Calculations on substitutional iron on the manganese site (FeMn) (next to 3 Mn, 12 Ni and 1 Sc) in Mn3Ni8Sc (space group P3m1) (site fraction 1/9) with GGA-PBEsol yield a lattice parameter a of 4.669 Å, a lattice constant c of 7.595 Å, an avg. dopant–NN distance (16 neighbors) of 2.739 Å and a relative change in volume per atom of -0.315 %. Calculations on a neutral antimony-site vacancy (VSb) in Cd2CsKSb2 (space group P-3m1) (cell size N_atoms = 24) with HSE06 hybrid DFT (remark: doubtful: the moment doesn't fit the electron count, so bands are partly filled on this k-mesh) yield a computed energy gap between occupied and unoccupied states of 0.000 eV, a net spin magnetization integrated over the cell of 0.500 μ_B and a largest on-site spin moment of 0.029 μ_B. Calculations on a neutral bismuth-site vacancy (VBi) in Au3BiSr2 (space group Fmmm) (cell size N_atoms = 36) with r2SCAN meta-GGA yield an average outward movement of the atoms coordinating the defect site of -0.091 Å and a max. displacement of host atoms of 0.136 Å. With r2SCAN meta-GGA, we obtain for a neutral Mg-on-Pd antisite (site 2 of 3) in Ca2MgPd4Sb3 (space group P-4m2) (30-atom cell, from the pure elements) a defect formation energy of 0.2 eV. With HSE06 hybrid DFT, we obtain for the (010) surface of BiInO3 (space group Pna21) (8.4 Å film) a computed Eg^dir of 3.891 eV. Calculations on PdSe2Sr (space group Cmcm) with B1WC yield a computed Eg of 1.2 eV. With HSE06 hybrid DFT, we obtain for a (10-10) slab of IrO6Ru2 (space group P-3m1) (11.9 Å thick film) (remark: doubtful) a computed Eg^dir of 0.554 eV. Calculations on the (100) surface of SrAuCuGe2 (space group I-4m2) (4.3 Å film) with GGA-PBEsol yield an electron work function of 3.7 eV. As measured, CdGeP2 (I-42d) has a formation enthalpy of -97.2 kJ/mol, or -0.252 eV/atom. With DFT-LDA, we obtain for chalcopyrite cadmium germanium phosphide (space group I-42d) an E_f of -0.1 eV/atom. With r2SCAN+rVV10, we obtain for substitutional arsenic on the phosphorus site (AsP) (6-fold site) in Cr6HfP4 (space group P-6m2) (site fraction 1/12) (remark: doubtful: it includes the strain energy of another functional's geometry) a substitution energy of -2.1 eV. Calculations on C3Mo4N5Ti4 (space group P3m1) with r2SCAN+rVV10 yield a density of states within about 0.4 eV of the Fermi energy of 0.491 states/eV per atom. Calculations on As substituting for Si in CrMnIrSi (space group F-43m) (1 in 8) with r2SCAN+rVV10 yield a substitution energy of 1.5 eV. Calculations on a neutral germanium-on-phosphorus antisite defect (GeP) in Ca2Co4Ge3P (space group P4mm) (cell size N_atoms = 40) with r2SCAN+rVV10 yield a density of states within about 0.4 eV of the Fermi energy of 0.497 states/eV per atom, a spin polarisation near the Fermi level of 14.19 %, a net spin magnetization integrated over the cell of 2.937 μ_B and a largest on-site spin moment of 0.487 μ_B. With r2SCAN meta-GGA, we obtain for a neutral aluminum-site vacancy (VAl) (next to 3 As and 1 P) in Al3As3GaP (space group Amm2) (cell size N_atoms = 64) a computed max. energy gap near EF of 1.393 eV and a computed energy gap between occupied and unoccupied states of 0.000 eV. Calculations on a neutral strontium-site vacancy (VSr) (10-fold site) in B2S5Sr2 (space group P1) (cell size N_atoms = 36) with r2SCAN meta-GGA (remark: doubtful) yield a net spin magnetization integrated over the cell of 2 μ_B and a largest on-site spin moment of 0.249 μ_B. With GGA-PBEsol, we obtain for Cd2Cl12Ir2KRb (space group C2) (remark: doubtful) a CBM effective mass of 4.24 mₑ.